Simulation summary

Task: estimate the r2SCAN+rVV10 result for HfF4 on the hydroxylated (-111) facet of monoclinic-phase ZrO2 bearing 4.5 bridging OH nm⁻² (not dissociated, surface concentration 0.75E14 cm-2) (remark: a bond of the surface opens).
Answer: deformation energy of the surface 1.19 eV, deformation energy of the adsorbate 1.63 eV, interaction energy of the deformed adsorbate and surface -6.59 eV, nonlocal dispersion term of the adsorption energy -0.37 eV, zero-point energy change on adsorption 0.04 eV and highest harmonic wavenumber of the adsorbate 629 cm-1

Q: What does PBE0-D3(BJ) give for the gas-phase reaction In(dmap)3 + H2O → In(OH)(dmap)2 + Hdmap (dmap: 1-dimethylamino-2-propoxo) (remark: not checked against measurements)?
A: The reaction enthalpy at 298 K is 14.5 kJ/mol and the reaction entropy at 298 K and 1 bar is 70 J/(mol K).